First-principles data

With rev-vdW-DF2//r²SCAN+rVV10, we obtain for the reaction HF(g) → HF(surface, split or whole) on bare ZrO₂(001) (monoclinic, rearranged, 5.6 HF adsorbed per nm²) (surface area of 1.07 nm² per cell) (remark: not checked against measurements; a rebuilt layer, which a real surface needn't reach) an integral reaction energy at this coverage, averaged from zero coverage of -1.90 eV and an incremental reaction energy, averaged from 2.8 per nm² up to this coverage of -1.63 eV.